First-principles data

melt-quenched amorphous InGaZnO4 (quench rate 270 K/ps), Zn atom (bonded to 3 O and 1 H; to 4 O without the defect; 1.76 Å from the defect) at an O vacancy holding one H (charge -1; as H on metal; the missing O was bonded to 1 In, 1 Ga and 2 Zn; nearest metals Ga at 1.9 Å, Zn at 2.1 Å, In at 2.3 Å, Ga at 2.4 Å and Zn at 2.5 Å) by r2SCAN meta-GGA (remark: such values missed their lab check; a learned potential made the glass; metals trap two of the electrons, and in HSE06 such forms are almost never as stable as charge +1) -> ⁶⁷Zn quadrupolar coupling constant C_Q -15.9 MHz, quadrupolar asymmetry parameter η_Q 0.25